First-principles data

Compound, Symmetry, Functional, Conduction-band effective mass [m_e]
In2GaAlN4, No. 8, PBEsol, 0.10